First-principles data

Si_2O≡Si dangling bond near the interface in Si(001)/SiO2/Al2O3, 0.6 Å below the upper SiO2/Si(001) interface (interface 1), in the Si
functional: DFT-HSE06
remark: one site in one model
net magnetic moment (spin only) in charge state 0: 1 μB
nearest-neighbor distance of the Si atom, to O, charge state 0: 1.639 Å
IAO charge of the Si atom, charge state 0: 0.53 e
peak single-atom spin from Hirshfeld population analysis, on Si, in the 0 charge state: 0.57 μB

single Cu atom on freestanding monolayer 1H-MoSe2 with one Mo and its six coordinating Se atoms removed, relaxed adsorption geometry
functional: r²SCAN+rVV10
remark: this method missed its lab check
perpendicular distance from the mid-plane of the sheet: 0.00 Å